compound  symmetry  case  functional  least direct gap by G0W0 from r2SCAN [eV]  excess of the least direct gap over the band gap by G0W0 from r2SCAN [eV]
Ag2Si2O5  Pc  start: r²SCAN  G₀W₀@r2SCAN  3.88  0.29
K2YInO4  #10  start: r²SCAN  G₀W₀@r2SCAN  4.91  0.20
SrBNCl2  #160  -  G₀W₀@r2SCAN  7.07  0.98
Li2WO4  #122  -  G₀W₀@r2SCAN  7.96  0.02